## CoWO3(BO3) [P1]
r2SCAN+U results
remark: the magnetic order is undecided
magnetic moment per atom: 0.00 μ_B/atom

## tetragonal ordered In0.25Al0.75N [I-42m, tetragonal]
r2SCAN results
calculated band gap Eg: 3.02 eV